hydroxylated α-cristobalite SiO₂(101) (single silanols, 4.9 OH/nm²), band of the bend of CH bonded to two C and Hf (mixed with the C-C stretch of CH bonded to two C and Hf; the 3rd highest in wavenumber of 6 such; 2 modes per cell) at the reacting site before the step O-Hf(C5H5)(NMe2)(OH)* + H2O → O-Hf(C5H5)(OH)2* + HNMe2 (earlier: HfCp(NMe2)3 binds at O-H and loses NMe2 as HNMe2, then H2O replaces the grafted group's NMe2 with OH, releasing HNMe2), lateral cell size 1.6 nm²
functional: rev-vdW-DF2
remark: such values missed their lab check in r2SCAN+rVV10
harmonic wavenumber (intensity-weighted mean): 1052 cm-1

β-Si₃N₄(0001) (NH₂: 6.0 nm⁻², NH: 6.0 nm⁻²), band of the antisymmetric Mo-F stretch of F bonded to Mo (mixed with the motion of the slab's own bonds; 2 modes per cell) at the reacting site after the step N-H* + MoF6 → N-MoF5* + HF, lateral cell size 1.5 nm²
functional: PBEsol
remark: such values missed their lab check in r2SCAN+rVV10; other bonds also changed, which the equation doesn't show; the product may have lower forms; less sure, as it couples to atoms that were held
harmonic wavenumber (intensity-weighted mean): 609 cm-1